Computed values

[HSE] intermetallic TiPt6Sn (space group P4/mmm, no. 123), neutral Ti_Sn, 32-atom host supercell, chemical potentials taken from the elemental phases (remark: doubtful: it includes the strain energy of another functional's geometry): formation energy = -1.59 eV
[r²SCAN] intermetallic TaRuCo2 (space group I4/mmm, no. 139), neutral V_Ru, 32-atom host supercell, chemical potentials taken from the elemental phases: formation energy = 2.26 eV
[GGA-PBEsol] LiCuIn2S4 (lithium copper indium sulfide) (space group I-4, no. 82), neutral In_Cu, 40-atom host supercell, chemical potentials taken from the elemental phases: formation energy = 1.60 eV
[HSE] MgCd2S2Se (space group Cm, no. 8), neutral Mg_i, 36-atom host supercell, chemical potentials taken from the elemental phases: formation energy = 1.40 eV
[SOGGA] In2Sb2SeTe5 (space group Cm, no. 8), neutral In_i, 30-atom host supercell, chemical potentials taken from the elemental phases (remark: doubtful: it includes the strain energy of another functional's geometry): formation energy = 0.13 eV
[PET-OMAD-S (machine-learned potential)] SiSbSe3, neutral Se-on-Si antisite in a sheet, 30-atom cell, from the pure elements: formation energy = 1.82 eV
[PET-OMat-S (machine-learned potential)] Mg2Ni3In (space group P63/mmc), neutral Mg-on-In antisite, 36-atom cell, from the pure elements: formation energy = 0.18 eV
[HSE] In3AlAs2Sb2 (space group Fmm2, no. 42), neutral As_Al, 32-atom host supercell, chemical potentials taken from the elemental phases (remark: doubtful: it includes the strain energy of another functional's geometry): formation energy = 2.10 eV
[AM05] intermetallic Mg14InSn (space group P4/mmm, no. 123), neutral Mg_i, 32-atom host supercell, chemical potentials taken from the elemental phases (remark: doubtful: it includes the strain energy of another functional's geometry): formation energy = 2.08 eV
[GGA-PBEsol] ScCoGa3 (space group Pm-3m), neutral Co vacancy, 30-atom cell, from the pure elements: formation energy = 1.70 eV
[r²SCAN] intermetallic La3Y2Sn3 (space group P63/mcm, no. 193), neutral Y_i, 32-atom host supercell, chemical potentials taken from the elemental phases: formation energy = 1.60 eV
[r²SCAN] Hf6CN (space group P-31c, no. 163), neutral C_i, 32-atom host supercell, chemical potentials taken from the elemental phases: formation energy = -1.76 eV
[r²SCAN+D3(BJ)-ATM] Sc3In3Ga2N8 (scandium indium gallium nitride) (space group P2/m, no. 10), neutral V_In (site 2 of 2), 32-atom host supercell, chemical potentials taken from the elemental phases: formation energy = 4.22 eV
[SevenNet-0 (machine-learned potential)] RbAgSiF6 (space group P312, no. 149), neutral Rb_i, 27-atom host supercell, chemical potentials taken from the elemental phases: formation energy = -2.18 eV
[r²SCAN+D3(BJ)] NbVI6 (niobium vanadium iodide) (space group P-31m, no. 162), neutral Nb_I, 24-atom host supercell, chemical potentials taken from the elemental phases: formation energy = 4.08 eV
[r²SCAN] MnPd12Au3 (space group P4/mmm), neutral Au vacancy (site 2 of 2), 32-atom cell, from the pure elements: formation energy = 1.51 eV